A Ga atom (bonded to 4 O; 2.97 Å from the defect) at interstitial H (charge -1; as H on metal; nearest metals Ga at 1.6 Å, Ga at 2.1 Å, In at 2.9 Å, Ga at 3.0 Å and Ga at 3.0 Å) in amorphous In-Ga oxide (In:Ga = 1:5) was studied in LAK on r2SCAN geometries (remark: such values missed their lab check; a learned potential made the glass; usually not the lowest form at this charge; the sign means little, as η is near 1), where its quadrupole coupling C_Q of ⁷¹Ga equals -10.8 MHz.
Within LAK on r2SCAN geometries, a Ga atom (bonded to 5 O; 2.89 Å from the defect) at an O vacancy with one H 2.9 Å away (charge -1; as H on metal; the missing O was bonded to 3 Ga; the metals nearest to the vacant site are Ga at 1.6 Å, Ga at 1.6 Å, Ga at 2.1 Å, Ga at 3.4 Å and Ga at 3.4 Å) in non-crystalline Ga-Zn oxide of metal composition Ga:Zn = 5:1 (remark: such values missed their lab check; a learned potential made the glass; metals trap two of the electrons) is found to have a quadrupole coupling C_Q of ⁷¹Ga of -18.4 MHz.